DFT results

We ran optB86b-vdW on r2SCAN geometries on Fe migration by the vacancy mechanism in Ta2C (P-3m1) (on Ta's site, paired with a vacancy of Ta) and found that its magnetic moment of Fe (at the transition state) is 1.46 μB.
We ran optB86b-vdW on r2SCAN geometries on interstitial Fe diffusion in pentatitanium trisilicide (No. 193) and found that its magnetic moment of Fe (at the transition state) is 0 μB.
We ran RPBE on r2SCAN geometries on Fe diffusing by the vacancy mechanism in dititanium nitride (No. 136) (on the Ti sublattice, in a pair with one Ti vacancy) and found that its magnetic moment of Fe (at the transition state) is 1.76 μB.
When the Fe interstitial in molybdenum hemicarbide (No. 60) is calculated with RPBE on r2SCAN geometries, the magnetic moment of Fe is 1.06 μB.
We ran DFT (r2SCAN) on interstitial Fe diffusion in moly disilicide (No. 139) and found that its magnetic moment of Fe (at the transition state) is 1.61 μB, its relaxation volume (at the transition state) is 20.0 Å³, its shortest Fe-Si distance (at the transition state) is 1.98 Å and its shortest Fe-Mo distance (at the transition state) is 2.18 Å.
When a Fe substitutional in wolfram (No. 223) (lowest-energy inequivalent site) is calculated with optB86b-vdW on r2SCAN geometries, the magnetic moment of Fe is 1.49 μB.
When Fe incorporated on the Si sublattice in cobalt disilicide (No. 225) is calculated with optB86b-vdW on r2SCAN geometries, the magnetic moment of Fe is 1.86 μB.